Computed values

crystal	space group	case	functional	remark	result
Hf3TaAl2C2	P3m1, #156	-	HSE06	-	density of states within about 0.4 eV of the Fermi energy 0.257 states/eV per atom
CoNiCu2	P3m1, #156	-	TASK	-	density of states within about 0.4 eV of the Fermi energy 0.644 states/eV per atom; electron spin polarization in an energy window around EF -55.18 %; largest atomic spin magnetic moment 1.885 μB
Pt6PdAl	P4/mmm, #123	substitutional Ni on the Pd site (Ni_Pd), 1/4 substitution	HSE06	-	density of states within about 0.4 eV of the Fermi energy 0.679 states/eV per atom
TaNb7	I4/mmm, #139	-	GGA-PBEsol	-	density of states within about 0.4 eV of the Fermi energy 1.390 states/eV per atom
FeNb2S6	-	neutral S vacancy (V_S) (site 1 of 3) in a sheet, 27 atoms per supercell	r²SCAN	-	density of states within about 0.4 eV of the Fermi energy 0.271 states/eV per atom; electron spin polarization in an energy window around EF -19.11 %; net μ_spin per cell 7.994 μB; largest atomic spin magnetic moment 3.173 μB
Cu3SbSe4	I-42m	Ca substituting for Sb, 1 in 4	HSE06	-	density of states within about 0.4 eV of the Fermi energy 0.339 states/eV per atom
1T-PdTe2	-	substitutional Se on the Te site (Se_Te), 1/36 substitution	vdW-DF3-opt1	-	density of states within about 0.4 eV of the Fermi energy 0.499 states/eV per atom
CeMnNi4	F-43m, #216	substitutional La on the Ce site (La_Ce), 1/4 substitution	GGA-PBEsol	-	density of states within about 0.4 eV of the Fermi energy 0.964 states/eV per atom; electron spin polarization in an energy window around EF -34.33 %; net μ_spin per cell 20.21 μB; largest atomic spin magnetic moment 3.821 μB
Ru2B3	P6_3/mmc, #194	-	r2SCAN+rVV10	-	density of states within about 0.4 eV of the Fermi energy 0.188 states/eV per atom
TiTaMn4	F-43m	V substituting for Mn, 1 in 16	r²SCAN	doubtful: the cells may be in different spin or electronic states, so their differences needn't come from the stated change	density of states within about 0.4 eV of the Fermi energy 0.794 states/eV per atom; electron spin polarization in an energy window around EF 2.58 %; net μ_spin per cell 15.86 μB; largest atomic spin magnetic moment 2.530 μB
Ta2ZnBrCl5	Cm, #8	-	LDA	doubtful: the average over energy may be far from the value at the Fermi level itself, and can even change the other way	density of states within about 0.4 eV of the Fermi energy 0.253 states/eV per atom
YMn2B2	I4/mmm, #139	-	GGA-PBEsol	-	density of states within about 0.4 eV of the Fermi energy 0.739 states/eV per atom; electron spin polarization in an energy window around EF 27.91 %; largest atomic spin magnetic moment 0.834 μB
La3Pt3Ge	P-1, #2	substitutional Sb on the Ge site (Sb_Ge), 1/4 substitution	GGA-PBEsol	-	density of states within about 0.4 eV of the Fermi energy 0.722 states/eV per atom
HfNb2B4	Immm	neutral Hf-on-Nb antisite, 35-atom cell	r2SCAN+D3(BJ)-ATM	-	density of states within about 0.4 eV of the Fermi energy 0.157 states/eV per atom
W5Mo2	R-3m	neutral W-on-Mo antisite, 28-atom cell	HSE06	-	density of states within about 0.4 eV of the Fermi energy 0.357 states/eV per atom
NbWRu2O8	Pmmm, #47	neutral O vacancy (V_O) (next to 2 Ru and 1 W), 36 atoms per supercell	r²SCAN	-	density of states within about 0.4 eV of the Fermi energy 0.533 states/eV per atom